First-principles data

When Ge15Si in #1 is calculated with HSE06, the calculated maximum gap around the Fermi energy is 0.733 eV and the calculated electronic gap between occupied and empty levels is 0.733 eV.

We ran r²SCAN+SOC on Ti2HfMoC4 in C2/m (remark: doubtful: it includes the strain energy of another functional's geometry) and found that its E_f is -0.8 eV/atom.